## Ge$_{3}$O$_{4}$ (P2$_{1}$/c, #14), +0.75% uniaxial strain along [001]
DD-RSH-CAM results
computed smallest valence-to-conduction band gap at the same k-point: 3.977 eV

## TaIrRhNi (Pmmm)
PBEsol+SOC results
DOS near E$_{F}$ (about ±0.2 eV): 0.815 states/eV per atom